crystal	system	theory	remark	F 1s binding energy minus that of F bonded to Xe in gaseous XeF2 [eV]
hydroxylated (001) surface of monoclinic HfO2 with 7.6 bridging OH groups per nm²	F atom (bonded to Xe, and to Hf of the surface) of intact adsorbed XeF2, surface coverage 0.95 nm⁻²	HSE06 ΔSCF on r2SCAN+rVV10 geometries	not checked against measurements; at best metastable, as a reacted form is lower; less sure, as electrons probably drifted into a level that the hole pulls down	-0.59